Simulation summary

With LAK, we obtain for O on N's site in a stack of monoclinic HfO2(010) between TiN(001) electrodes with 7.5 more O per nm² (in the electrode's outer plane at interface 1, at a site bonded to 5 Ti, 9.4×10¹³ per cm²) (remark: one site in one model; not checked against measurements) an E_form (EF = electrode Fermi level, μ referenced to molecular O₂ and N₂) of -2.95 eV.